First-principles data

According to rev-vdW-DF2, RuF5* + Al* → RuF4* + AlF* on Al-terminated RuAl(100) with an Al precoverage of 14.9 per nm² (supercell area of 1.07 nm²) (remark: the surface itself rearranges; the layer is metastable; the barrier may be too low, as DFT didn't follow the whole path; further bonds break past the saddle) has a r(Ru···F) of the scissile bond in the transition structure of 2.19 Å, a F-Al bond length in the transition state (forming bond) of 2.96 Å, a ν_imag of the transition state (magnitude, slab frozen) of 225 cm⁻¹, a net Bader charge of the adsorbate at the transition state of -3.61 e and a ZPE correction to the forward barrier of -0.04 eV.